formula  symmetry  system  theory  result  expt.
Ti2Ru3PtAl2  I-4m2  -  PET-MAD-S 1.6 (machine-learned potential)  G_Hill 111.2 GPa; VRH Young's modulus 280.3 GPa; elastic stiffness constant C11 342.4 GPa; elastic stiffness constant C12 134.2 GPa; elastic stiffness constant C13 111.6 GPa; elastic stiffness constant C33 358.5 GPa  -
zinc-blende aluminium antimonide  -  uniaxially strained by +2% along [110]  HSE06  calculated bandgap 1.6 eV  unstrained AlSb (sphalerite, F-43m): band gap = 1.6 eV (298 K)
MgPb₄S₅  #166  in the Pb₄CdS₅ lattice  r2SCAN  lowest optical phonon frequency at Γ (imaginary shown as negative) 29.89 cm^-1  -
PdNiSi₄  #123  -  HSE06  average DOS within approximately ±0.4 eV of the Fermi level 0.224 states/eV per atom  -